Calculated properties

Crystal, Symmetry, System, Functional, Remark, Result
Cu at the Ru(0001)/TiN(111) coincidence interface with Ti-terminated TiN, -, "substituting on the most open Ru site, one solute atom per 1.01 nm², matched at 16:13 surface cells, rotated by 13.9°, TiN strained by 0.3% and 0.3%", DFT-r2SCAN, "not checked against measurements; an idealized interface, with no sites tried inside the TiN", segregation energy from a substitutional site in bulk Ru (negative if bound) -0.45 eV
polar orthorhombic (Pca21) HfO₂ with Ce on 6.25% of the cation sites, -, "(111) film at -2% biaxial strain, one quasi-random Hf30Ce2O64 cell, single domain, axis 1 the long one and 3 along the polarization as counted from fluorite", r2SCAN+rVV10, not checked against measurements, "piezoelectric constant d33,f of a clamped film (along its normal) -3.16 pm/V"
"4H-SiC(0001), with one H on each top Si atom, after adsorbing 24.4 O per nm²", -, "reaction O(g) → O(surface), 0.98 nm² cell", RPBE//r2SCAN+rVV10, "r2SCAN+rVV10 missed its lab check on metals; a rebuilt layer, which a real surface needn't reach; on the hexagonally stacked one of this polytype's two terraces", mean reaction energy (from zero up to this coverage) -6.12 eV
zinc-blende GaAs, F-43m, "Y on Ga's site, neutral", PBEsol (partly with r2SCAN force constants) + T-matrix and Boltzmann transport, "the same calculation in r2SCAN missed its lab check; from a small supercell, whose images affect the defect strongly", lattice thermal conductivity at 300 K (1e17 defects/cm³) 35.8 W/(m K); lattice thermal conductivity at 300 K (1e18 defects/cm³) 34.6 W/(m K); lattice thermal conductivity at 300 K (1e19 defects/cm³) 28.7 W/(m K); lattice thermal conductivity at 300 K (1e20 defects/cm³) 17.7 W/(m K); lattice thermal conductivity at 300 K (1e21 defects/cm³) 7.94 W/(m K)